{"compound": "ordered Cd0.6Zn0.4Te", "space_group": "Cm", "method": "r2SCAN+D3(BJ)-ATM", "ΔE_f [eV per atom]": -0.53}
{"compound": "Nb2W3Mo4", "space_group": "P-3m1", "method": "mBEEF", "remark": "doubtful: it includes the strain energy of another functional's geometry", "ΔE_f [eV per atom]": -0.09}
{"compound": "Ag4AlGa3S8", "space_group": "C2", "method": "PET-OMAD-S (machine-learned potential)", "ΔE_f [eV per atom]": -0.58}
{"compound": "InSbSeTe2", "space_group": "R-3m", "method": "r2SCAN+D3(BJ)", "ΔE_f [eV per atom]": -0.32}
{"compound": "Hg2SnSiAs4", "space_group": "I-4", "method": "HSE06 hybrid DFT", "remark": "doubtful: it includes the strain energy of another functional's geometry", "ΔE_f [eV per atom]": -0.07}
{"compound": "TaNbAgS4", "space_group": "P3m1", "system": "atomically thin sheet, 1L", "method": "r2SCAN+D3(BJ)-ATM", "ΔE_f [eV per atom]": -1.08}
{"compound": "BaSb2AlGaO7", "space_group": "R3", "method": "HSE06 hybrid DFT", "ΔE_f [eV per atom]": -2.20}
{"compound": "Ge2Bi3SbTe8", "space_group": "Pm", "method": "optB88-vdW", "remark": "doubtful: it includes the strain energy of another functional's geometry", "ΔE_f [eV per atom]": -0.17}
{"compound": "Pd3PtSe8", "space_group": "R-3", "method": "LDA+SOC", "remark": "doubtful: it includes the strain energy of another functional's geometry", "ΔE_f [eV per atom]": -0.29}
{"compound": "Fe10CoPd", "space_group": "C2/m", "method": "r2SCAN+rVV10", "ΔE_f [eV per atom]": -0.05}
{"compound": "Al2Sn4O11", "space_group": "P-1", "method": "rev-vdW-DF2", "ΔE_f [eV per atom]": -2.06}
{"compound": "Ni3PtSi4Ge4", "space_group": "I4/mmm", "method": "r2SCAN meta-GGA", "ΔE_f [eV per atom]": -0.25}